Computed values

| Compound | System | Functional | Remark | Transition-state destabilization relative to the clean surface, both energies referenced to the gas (positive = less stable) [eV] |
|---|---|---|---|---|
| N2H4* dissociation to NH2NH* and H* on the PhEt-covered Mo(110) surface (1.7 PhEt/nm²) | 1.75 nm² cell, PhEt: ethylbenzene | rev-vdW-DF2 | this method missed its lab check on clean surfaces' barriers; the search may have missed a lower arrangement of the layer; the clean surface's cell may differ in width | 0.30 |
| reaction NH3* → NH2* + H* on Ru(0001) precovered with 1.3 dmbd per nm² | 1.59 nm² cell, dmbd: 2,3-dimethylbutadiene | r2SCAN+rVV10//rev-vdW-DF2 | the same calculation in rev-vdW-DF2 missed its lab check on clean surfaces' barriers; the clean surface's cell may differ in width | 0.21 |
| the reaction H2* → 2 H* on Ir(111) precovered with 7.8 F per nm² | 1.03 nm² cell | RPBE//rev-vdW-DF2 | it binds differently on the clean surface; the clean surface's value is doubtful | -0.56 |
| the reaction RhCp(CO)2* → RhCp(CO)* + CO* on Rh(111) precovered with 1.3 (Cp) per nm² | 1.57 nm² cell | RPBE//rev-vdW-DF2 | the clean surface's value is doubtful | 0.15 |
| the reaction MoOBr* → MoBr* + O* on Si-terminated tetragonal MoSi2(112) precovered with 12.1 O per nm² | 1.24 nm² cell | rev-vdW-DF2 | this method missed its lab check on clean surfaces' barriers; the layer has a lower arrangement that the search missed; the barrier may be too high, as the path starts above the reactants' lowest state; the surface itself rearranges; the layer rearranges into a higher form than its reference, and a lower one may exist; may include a further rebuilding of the surface | 3.13 |
| reaction H2* → 2 H* on Si-terminated C54-TiSi2(111) precovered with 8.8 Si per nm² | 1.36 nm² surface supercell | rev-vdW-DF2 | this method missed its lab check on clean surfaces' barriers; DFT didn't follow the whole path; it binds differently on the clean surface | 0.59 |
| the reaction Al(C2H5)3* → Al(C2H5)2* + C2H5* on Al-terminated θ-CuAl2(001) precovered with 2.2 acac per nm² | 1.83 nm² cell, acac: acetylacetonate | r2SCAN+rVV10//rev-vdW-DF2 | the same calculation in rev-vdW-DF2 missed its lab check on clean surfaces' barriers; the layer has a lower arrangement that the search missed; the surface itself rearranges; the layer rearranges into a higher form than its reference, and a lower one may exist; only an estimate, as no saddle converged; it binds differently on the clean surface; the clean surface's cell may differ in width | 0.82 |
| the reaction SiH2Cl2* → SiH2Cl* + Cl* on Ni/Si-terminated NiSi(111) precovered with 2.6 Si per nm² | 1.16 nm² cell | r2SCAN+rVV10//rev-vdW-DF2 | the same calculation in rev-vdW-DF2 missed its lab check on clean surfaces' barriers; the clean surface's value is doubtful | 0.71 |
| SiH3N(CH3)2* → SiH2N(CH3)2* + H* on Si-terminated CoSi2(111) with 16.1 Si/nm² preadsorbed | 1.12 nm² surface supercell | rev-vdW-DF2 | this method missed its lab check on clean surfaces' barriers; the clean surface was searched harder than the layer; the clean surface's value is doubtful; it binds differently on the clean surface | 0.26 |
| reaction Ni(CH2CHCH2)(Cp)* → Ni(cyclo[CCHCHCHCH])(CH2CHCH2)* + H* on Al/Ni-terminated NiAl(110) precovered with 12.8 Al per nm² | 0.94 nm² surface supercell | r2SCAN+rVV10//rev-vdW-DF2 | the same calculation in rev-vdW-DF2 missed its lab check on clean surfaces' barriers; it binds differently on the clean surface | 0.35 |